rigid-ion Morse (force field) gives BaAl2ZrO6 in I-42m (remark: without LO-TO splitting) a highest-frequency Γ mode without LO–TO splitting of 828 1/cm.
DFT (PBE) gives w-boron nitride an electron effective mass m* of 0.42 m0.
r2SCAN+SOC gives ordered PdSi0.25Ge0.75 in P21/m (at a pressure of 12 GPa) a D(E) averaged from about 0.4 eV below to about 0.4 eV above E_F of 0.249 states/eV per atom.
optB88-vdW predicts that PbZnTe2 in P3m1 has a formation enthalpy of -0.39 eV atom⁻¹.